DFT results

Task: estimate the HSE06 result for the H_i-La_Hf complex in ordered Hf0.5Zr0.5O2 (Pc, No. 7) (polar orthorhombic phase, Hf and Zr in alternate (001) planes, charge +1, spin 1/2, about C1 symmetry, nucleus: O with 2 Hf at 2.04 to 2.14 Å and 1 Zr at 2.15 Å, 4.55 Å from the atom with the most spin) (remark: a lower, rearranged state exists).
Answer: isotropic ¹⁷O hyperfine constant A_iso -3.23 MHz, ¹⁷O dipolar hyperfine coupling T (A∥ = a_iso + 2T) -3.57 MHz, ¹⁷O CQ 1.51 MHz, electric field gradient asymmetry parameter 0.54, spin-up minus spin-down electron count in the atom's Voronoi cell 0.020 electrons and Ns↑ − Ns↓ in the atom's PAW sphere 0.001 electrons

Q: What does r2SCAN on HSE06 geometries give for the W_Hf-Si_Hf complex in monoclinic hafnium dioxide (P2_1/c, No. 14) (charge -2, spin 1, about C1 symmetry, nucleus: O with 3 Hf at 2.04 to 2.15 Å, 2.76 Å from the atom with the most spin) (remark: may be spin-contaminated; in a test radical the isotropic part was over 25% off the all-electron value)?
A: The isotropic ¹⁷O hyperfine constant A_iso is -20.8 MHz and the ¹⁷O dipolar hyperfine coupling T (A∥ = a_iso + 2T) is -2.61 MHz.

Task: estimate the HSE06 result for the Hf_Al-F_O complex in sapphire (aluminium oxide) (charge +1, spin 1/2, about C1 symmetry, nucleus: O with 4 Al at 1.88 to 2.04 Å, 3.03 Å from the atom with the most spin).
Answer: isotropic ¹⁷O hyperfine constant A_iso -31.8 MHz, ¹⁷O dipolar hyperfine coupling T (A∥ = a_iso + 2T) -2.87 MHz, ¹⁷O CQ 2.43 MHz, electric field gradient asymmetry parameter 0.24, spin-up minus spin-down electron count in the atom's Voronoi cell 0.026 electrons and Ns↑ − Ns↓ in the atom's PAW sphere 0.003 electrons

Q: What does r2SCAN on HSE06 geometries give for the Zr_Y-Hf_Y complex in bixbyite yttrium(III) oxide (charge +1, spin 1/2, on the Y site with 6 O at a mean 2.28 Å and the Y site with 6 O at a mean 2.28 Å, about C1 symmetry, nucleus: O with 4 Y at 2.23 to 2.30 Å, 4.45 Å from the atom with the most spin) (remark: in a test radical the isotropic part was over 25% off the all-electron value)?
A: The isotropic ¹⁷O hyperfine constant A_iso is -13.1 MHz and the ¹⁷O dipolar hyperfine coupling T (A∥ = a_iso + 2T) is -3.51 MHz.

Q: What does PBEsol on HSE06 geometries give for the point defect S_O in monoclinic zirconium oxide (charge +3, spin 1/2, on the O site with 3 Zr at a mean 2.09 Å, about C1 symmetry, nucleus: O with 4 Zr at 2.12 to 2.31 Å, 2.89 Å from the atom with the most spin) (remark: this charge is never the stable one)?
A: The isotropic ¹⁷O hyperfine constant A_iso is -4.01 MHz, the ¹⁷O dipolar hyperfine coupling T (A∥ = a_iso + 2T) is -4.02 MHz, the ¹⁷O CQ is -0.72 MHz and the spin-up minus spin-down electron count in the atom's Voronoi cell is 0.028 electrons.

Q: What does PBEsol on HSE06 geometries give for the point defect Zn_Hf in hafnium orthosilicate (HfSiO4) (I4_1/amd, No. 141) (charge -1, spin 1/2, about Cs symmetry, nucleus: O with 1 Si at 1.63 Å and 2 Hf at 2.12 to 2.30 Å, 2.64 Å from the atom with the most spin, mean of 2 alike) (remark: this charge is never the stable one)?
A: The isotropic ¹⁷O hyperfine constant A_iso is -3.80 MHz, the ¹⁷O dipolar hyperfine coupling T (A∥ = a_iso + 2T) is -8.55 MHz, the ¹⁷O CQ is -2.38 MHz and the spin-up minus spin-down electron count in the atom's Voronoi cell is 0.053 electrons.

Task: estimate the HSE06 result for the point defect Fe_Mg in magnesia (MgO) (charge +2, spin 2, about D4h symmetry, nucleus: O with 1 Fe at 2.09 Å and 5 Mg at 2.11 to 2.16 Å, 2.09 Å from the atom with the most spin, mean of 2 alike).
Answer: isotropic ¹⁷O hyperfine constant A_iso -14.1 MHz, ¹⁷O dipolar hyperfine coupling T (A∥ = a_iso + 2T) -4.61 MHz, ¹⁷O CQ -2.04 MHz, electric field gradient asymmetry parameter 0.00, spin-up minus spin-down electron count in the atom's Voronoi cell 0.137 electrons and Ns↑ − Ns↓ in the atom's PAW sphere 0.007 electrons